DFT results

Task: estimate the DFT (r2SCAN) result for a C-on-O substitution in monoclinic HfO₂ (remark: the host may rearrange around C_O(+6); C_O(+6) may not be converged).
Answer: metastable transition level above valence band (+6/+5) 1.94 eV

Q: What does hybrid DFT (HSE06) give for a defect pair of a Sb-on-Si substitution and interstitial H in zincblende Si₀.₅Ge₀.₅ (space group F4̄3m) (alloy in an ordered configuration) (remark: Sb_Si–H_i can rearrange into a lower defect)?
A: The metastable transition level above valence band (+2/+1) is 0.49 eV and the metastable transition level below conduction band (+2/+1) is 0.61 eV.